Simulation summary

interstitial C in a stack of amorphous HfO$_2$ between TiN(001) electrodes with 5.2 extra O per nm², 8.6×10¹³ defects/cm² in the electrode's outermost atomic layer at interface 1
functional: hybrid DFT (HSE06)
remark: one site in one model; includes another atom's leaving its site; includes a wider rearrangement of the stack; only its sign was checked against measurements
ΔΦ$_e$, positive for increasing effective work function: -0.08 eV

Cl on N's site in a stack of monoclinic ZrO2(010) between TiN(001) electrodes with 5.5 more O per nm², in the electrode's outer plane at interface 1, at a site bonded to 5 Ti, 9.2×10¹³ per cm²
functional: DFT (PBEsol)
remark: one site in one model; includes a wider rearrangement of the stack; another form of the defect shifts it differently; only its sign was checked against measurements
ΔΦ$_e$, positive for increasing effective work function: -0.09 eV

substitutional H at the O site in an amorphous HfO$_2$ stack between W(110) electrodes with 6.2 extra O/nm², interface 1, 1.3 Å from the electrode's outermost plane, site bonded to 1 Hf and 2 W, 8.8×10¹³ /cm²
functional: hybrid DFT (HSE06)
remark: one site in one model; only its sign was checked against measurements
ΔΦ$_e$, positive for increasing effective work function: -0.08 eV

Cl on O's site in a stack of orthorhombic Hf0.5Zr0.5O2 between TiN(111) electrodes with 5.6 more O per nm², 1.5 Å from the electrode's outer plane at interface 1, at a site bonded to 2 Hf + 3 Ti, 6.3×10¹³ per cm²
functional: DFT (PBEsol)
remark: one site in one model; the oxide holds a little charge at the Fermi level; only its sign was checked against measurements
ΔΦ$_e$, positive for increasing effective work function: -0.04 eV